DFT results

crystal & space group & theory & refractive index at long wavelengths & electronic permittivity & refractive index at 589 nm & birefringence at long wavelengths & birefringence at 589 nm & Abbe number \\
\hline
Ca2BN2H & Pnma & r²SCAN shifted to the HSE06 gap & 1.95 & 3.81 & 2.01 & 0.191 & 0.218 & 24 \\
NpAcO$_4$ & C2/c & r²SCAN shifted to the HSE06 gap & 2.08 & 4.33 & 2.14 & 0.272 & 0.301 & 20 \\
ReTl$_2$Br$_2$Cl$_4$ & I4/mmm & r²SCAN+rVV10 shifted to the HSE06 gap & 2.15 & 4.63 & 2.26 & 0.026 & 0.046 & 12 \\
TlYZnSe3 & Cmcm & r²SCAN+rVV10 shifted to the HSE06 gap & 2.66 & 7.06 & 2.88 & 0.044 & 0.050 & 9.0 \\